Formula  Space group  Functional  Result
Ag2CdSiS4  Pmn21  r2SCAN  electron mass (along a) 0.22 m_e; electron mass (along c) 0.23 m_e; electron mass (along b) 0.25 m_e
Ti6VIn  R-3m  r2SCAN  plasma frequency 2.07 eV; rms Fermi velocity 2.02 ×10⁵ m/s; resistivity times mean free path 24.9 ×10⁻¹⁶ Ω m²; lowest plasma frequency 2.07 eV; highest plasma frequency 2.08 eV; resistivity times mean free path along best axis 23.8 ×10⁻¹⁶ Ω m²
TeSe  P1, No. 1  r2SCAN+rVV10  elastic constant (C44) 26.4 GPa; elastic constant (C55) 29.5 GPa; elastic constant (C66) 11.2 GPa; elastic constant (C14) 9.0 GPa; elastic constant (C15) 0.5 GPa; elastic constant (C16) 1.1 GPa
Ti3Nb2Mo  P21/m, No. 11  r2SCAN  interband ε2 (0.5 eV) 154; interband ε2 (0.75 eV) 88; interband ε2 (1 eV) 59; interband ε2 (1.25 eV) 42; interband ε2 (1.5 eV) 28; interband ε2 (2 eV) 18
NaAc2TaO6  P21/c, No. 14  r2SCAN  electron density of states mass 2.5 m_e; effective density of conduction states at 300 K 1e+20 per cm³; distance to the next conduction band 0.04 eV; hole mass 4.5 m_e; hole density of states mass 8.7 m_e; effective density of valence states at 300 K 6.4e+20 per cm³
Y5Se7  C2/m, No. 12  r2SCAN+rVV10  mean Bader basin volume (Y) 15.4 Å³; mean Bader basin volume (Se) 33.0 Å³
FeAl2(PO4)3  P1, No. 1  r2SCAN+U  volume 14.9 Å³ per atom
Mo2Cr4Ge3C3  C2/c, No. 15  r2SCAN  plasma frequency 2.26 eV; rms Fermi velocity 2.07 ×10⁵ m/s; resistivity times mean free path 21.5 ×10⁻¹⁶ Ω m²; lowest plasma frequency 1.98 eV; highest plasma frequency 2.49 eV; resistivity times mean free path along best axis 17.8 ×10⁻¹⁶ Ω m²
CaSn5  Immm  r2SCAN  width of hyperbolic range 0.00 eV; mean interband ε2 from 800 to 2500 nm 65
Hf4PtGe  P4/mcc, No. 124  r2SCAN  states at Fermi level with spin-orbit coupling 0.79 per eV per atom
ordered Ba0.25Sr0.75Zn  P4/mmm, No. 123  r2SCAN  quadrupole coupling size (Zn) 2.51 MHz; highest NQR line (Zn) 0.673 MHz
SrAgSbS3  P21/m  r2SCAN  electron density of states mass 0.74 m_e; effective density of conduction states at 300 K 1.6e+19 per cm³; distance to the next conduction band 0.69 eV; hole mass 1.6 m_e; hole density of states mass 3.6 m_e; effective density of valence states at 300 K 1.7e+20 per cm³
La3AuN  Cmcm, No. 63  r2SCAN+rVV10  mean Bader charge (La) 1.21 e; mean Bader charge (Au) -1.82 e; mean Bader charge (N) -1.82 e
Y4BiSe3  Cmmm, No. 65  r2SCAN+rVV10  states at the Fermi level 0.41 per eV per atom
NbV2C  Cmcm, No. 63  r2SCAN  mean interband ε2 from 800 to 2500 nm 37
FrTi2Br7  P21/m  r2SCAN+U+rVV10  net magnetic moment 0.00 μB per atom